According to r²SCAN, SrCaAu4Zn2 (R-3m) has a V_zz at the Sr nucleus of -4.20 ×10²¹ V/m², a Sr quadrupolar asymmetry parameter η_Q of 0.00, a Sr NQCC (absolute value) of 31.0 MHz, a highest Sr NQR frequency of 5.16 MHz, a V_zz at the Ca nucleus of -1.42 ×10²¹ V/m² and a Ca quadrupolar asymmetry parameter η_Q of 0.00.
At the r2SCAN+U+rVV10 level, triclinic MnBa2TlCl8 (P-1, triclinic) shows a V_zz at the Mn nucleus of -1.52 ×10²¹ V/m², a Mn quadrupolar asymmetry parameter η_Q of 0.21, a Mn NQCC (absolute value) of 12.1 MHz and a highest Mn NQR frequency of 3.61 MHz.
At the r2SCAN+rVV10 level, monoclinic BiTeO3I (P21/c, monoclinic) shows a V_zz at the Bi nucleus of 16.7 ×10²¹ V/m², a Bi quadrupolar asymmetry parameter η_Q of 0.68, a Bi NQCC (absolute value) of 171 MHz, a highest Bi NQR frequency of 27.4 MHz, a V_zz at the Te nucleus of -48.9 ×10²¹ V/m² and a Te quadrupolar asymmetry parameter η_Q of 0.22.
At the r²SCAN level, monoclinic Al11PtCa (C2/m, monoclinic) shows a V_zz at the Ca nucleus of -0.83 ×10²¹ V/m², a Ca quadrupolar asymmetry parameter η_Q of 0.87, a Ca NQCC (absolute value) of 0.820 MHz and a highest Ca NQR frequency of 0.162 MHz.
According to r²SCAN, LaYAg2As4 (P4mm) has a V_zz at the La nucleus of 4.05 ×10²¹ V/m², a La quadrupolar asymmetry parameter η_Q of 0.00, a La NQCC (absolute value) of 20.2 MHz, a highest La NQR frequency of 4.33 MHz, a V_zz at the Y nucleus of 2.47 ×10²¹ V/m² and an Y quadrupolar asymmetry parameter η_Q of 0.00.
According to r²SCAN, Y2PtGa (P4/mmm) has a V_zz at the Y nucleus of 3.96 ×10²¹ V/m², an Y quadrupolar asymmetry parameter η_Q of 0.64, a V_zz at the Ga nucleus of -1.60 ×10²¹ V/m², a Ga quadrupolar asymmetry parameter η_Q of 0.00, a Ga NQCC (absolute value) of 6.60 MHz and a highest Ga NQR frequency of 3.30 MHz.
According to r²SCAN, tetragonal AuFeSc2C (P4/mmm, tetragonal) has a V_zz at the Sc nucleus of -7.71 ×10²¹ V/m², a Sc quadrupolar asymmetry parameter η_Q of 0.17, a Sc NQCC (absolute value) of 41.0 MHz, a highest Sc NQR frequency of 8.76 MHz, a V_zz at the Fe nucleus of -10.6 ×10²¹ V/m² and a Fe quadrupolar asymmetry parameter η_Q of 0.00.
According to r2SCAN+rVV10, monoclinic Ga2RbI8 (C2/m, monoclinic) has a V_zz at the Rb nucleus of -2.39 ×10²¹ V/m², a Rb quadrupolar asymmetry parameter η_Q of 0.06, a Rb NQCC (absolute value) of 7.73 MHz, a highest Rb NQR frequency of 3.87 MHz, a V_zz at the Ga nucleus of 4.09 ×10²¹ V/m² and a Ga quadrupolar asymmetry parameter η_Q of 0.19.